Computed values

Sb on the Si site at the (131) twin boundary in C54 TiSi₂, substituting on the most compressed Si site, one solute atom per 0.73 nm², with a the shortest axis and c the longest
functional: r²SCAN
remark: not checked against measurements
segregation energy from a substitutional site in bulk TiSi2 (negative if bound): 0.34 eV

bare Rh(111), surface Rh atom (bonded to H and 9 Rh; level with the adsorbate-free surface's top heavy atom; one of 2 alike) beside reacted SiH(NMe2)3 (split into C6H18N3Si (on Rh) and H (on Rh)), coverage 1.01 per nm²
functional: r²SCAN ΔSCF on r²SCAN+rVV10 geometries
remark: its lab check passed, but had no case like this; other products may be lower
core-level Rh 3d5/2 binding energy (from the Fermi level, calibrated to one measured line): 306.74 eV
core-level Rh 3d5/2 binding-energy shift (relative to the substrate's own line): -0.48 eV
initial-state part of the Rh 3d5/2 shift (relative to the substrate's own line): -0.54 eV
final-state (screening) part of the Rh 3d5/2 shift (relative to the substrate's own line): 0.06 eV

chlorine adatom layer on the silicon-terminated NbSi₂(101̄2) surface, slab cell with a surface area of 1.53 nm²
functional: rev-vdW-DF2
work function (0.7 per nm²): 4.91 eV
mean Bader charge per adsorbate (0.7 per nm²): -0.70 e
work function (2.6 per nm²): 4.77 eV
mean Bader charge per adsorbate (2.6 per nm²): -0.70 e
work function (3.9 per nm²): 4.69 eV
mean Bader charge per adsorbate (3.9 per nm²): -0.70 e

C15 Laves phase BaPd₂ (Fd3̄m)
functional: r²SCAN
lattice constant a: 8.013 Å
experimental value: a = 7.937 Å (MgCu2 type)

the reaction H2* → 2 H* on Si-terminated MnP-type RhSi(011) (axes b < a < c)
functional: RPBE//rev-vdW-DF2
remark: not checked against measurements
reaction energy (each species adsorbed separately): -0.46 eV

amorphous HfO₂ with 6.7 OH/nm², reaction O-H* + HfCp2Me2 → O-Hf(C5H5)Me2* + CpH (HfCp2Me2 = bis(cyclopentadienyl)dimethylhafnium) at a full inhibitor layer of acetylacetone (enol) (bound by Hacac + OH* → C5H7O2* + H2O; 3.3 per nm²), less one molecule per cell,, in-plane cell area 1.19 nm²
functional: optB88-vdW//r²SCAN+rVV10
remark: not checked against measurements; from a constrained structure, not a true saddle; one patch of a glass that a learned potential made
transition-state energy (relative to the separated reactants): 3.24 eV
activation barrier (from the adsorbed state): 4.04 eV
shift of the transition-state energy by the inhibitor (inhibited less uninhibited surface, each at its best site): 3.33 eV

Si–O bond scission in Si(OSiH₃)₂(CH₃)-OSiH₃, a molecular model of low-k organosilicate glass, via acidic hydrolysis with H₃O⁺ in water, 3 added explicit waters, c(etchant) = 1 mol/L, along the associative path
functional: ωB97M-V/SMD//B3LYP-D4
remark: this method missed its lab check; probably too high, as the hydronium must stay beside the bond
Gibbs energy barrier at 25 °C (largest rise from the reactants or any minimum reached first): 96.2 kJ/mol
log10 of the Eyring rate per bond in s⁻¹ (25 °C, 1 mol/L of etchant): -4.1
log10 of the second-order Eyring rate constant per bond in L mol⁻¹ s⁻¹ (25 °C, dilute limit): -4.1

corundum-type gallium oxide, Ni at the Ga position
functional: r²SCAN with HSE06 band edges
remark: a further charge may be stable; this method missed its lab check
highest stable charge: 1 e
lowest stable charge: -1 e

diamond cubic silicon, Mn interstitial defect, total spin moment of 5 μB in the +2 charge state and 4 μB in the +1 charge state
functional: DD-r²SCAN + one-dimensional multiphonon theory with HSE06 coupling
remark: other routes probably dominate; such values missed their lab check badly, and real capture can be far faster
direct multiphonon capture cross-section at 300 K (hole capture at charge +1): 6.6e-18 cm²

AlF/Mo(111), slab cell with a surface area of 1.2 nm²
functional: rev-vdW-DF2
remark: not checked against measurements; at best metastable in rev-vdW-DF2
mean adsorption energy per adsorbate (negative if bound) (12.5 per nm²): -2.90 eV

adsorbed layer of chlorine atoms on the N termination of epsilon-TaN(101̄1), slab cell with a surface area of 1.12 nm²
functional: rev-vdW-DF2
remark: the surface itself rearranges; at best metastable in rev-vdW-DF2; a forced packing, past saturation
work function (14.3 per nm²): 5.97 eV
mean Bader charge per adsorbate (14.3 per nm²): -0.50 e

AlN(0001) with 0.75 ML NH₂ and 0.25 ML NH₃ on the surface Al atoms, after the reaction N-H* + MoF₆ → N-MoF₅* + HF, reaction MoF5* + H2 → MoHF4* + HF, 1.00 nm² surface unit cell, gas-phase pressure of 10 Pa
functional: transition-state theory on r²SCAN+rVV10
remark: not checked against measurements; a lower path may exist; the adsorbed by-product has given its proton to another atom; the polar slab has an unscreened field; the precursor's own reaction is doubtful; the reference surface relaxed to a lower form
log10 of the net rate per site in s⁻¹, ignoring competing reactions (150 °C): -12.7
log10 of the net rate per site in s⁻¹, ignoring competing reactions (250 °C): -10.0
log10 of the net rate per site in s⁻¹, ignoring competing reactions (350 °C): -8.1
log10 of the net rate per site in s⁻¹, ignoring competing reactions (450 °C): -6.8

cubic Li₂AuGa (F4̄3m), single-crystalline, specularity parameter p = 0, average over crystal orientations
functional: PBEsol + a Boltzmann size-effect model
remark: not checked against measurements; its bulk resistivity comes from a calculation that missed its lab check
thin-film resistivity at 295 K (5 nm thick): 16.3 μΩ cm
thin-film resistivity at 295 K (10 nm thick): 12.4 μΩ cm
thin-film resistivity at 295 K (20 nm thick): 10.2 μΩ cm
thin-film resistivity at 295 K (50 nm thick): 8.93 μΩ cm

the aqueous equilibrium [Hf(OH)6]²⁻ + C6H8O7 ⇌ [Hf(C6H5O7)(OH)3]²⁻ + 3 H2O, ligand, in any protonation state: citrate
functional: ωB97M-V/C-PCM//B3LYP-D4 with no outer waters
remark: not checked against measurements, and ωB97M-V/SMD's mean absolute error on binding constants is 8.1 log units
log10 of the equilibrium constant at 25 °C: 31.6

orthorhombic palladium monosilicide (PdSi) (Pnma), random vacancies on the Pd sublattice, Pd-site fraction 12%, overall site fraction 6.2/100, no phonons, direction-averaged
functional: LDA + Kubo-Greenwood on PBEsol geometries
remark: not checked against measurements; a cell changed shape, which a film might not allow
residual resistivity: 84.3 μΩ cm
residual resistivity per defect concentration: 13 μΩ cm per % of sites

amorphous Al2O3 with 7.2 OH per nm², surface O atom (bonded to H and 2 Al; donating an H bond to O; 2.5 Å below the adsorbate-free surface's top heavy atom) beside intact adsorbed SiF4, coverage 0.90 per nm²
functional: HSE06 ΔSCF on r²SCAN+rVV10 geometries
remark: its lab check passed, but had no case like this; one small patch, and a learned potential made the glass; the surface is metastable, as it has a lower form; a bond of the surface opens
core-level O 1s binding energy (from the vacuum level of the adsorbate-free surface, calibrated to one measured line): 538.18 eV
core-level O 1s binding-energy shift (relative to the substrate's own line): 2.19 eV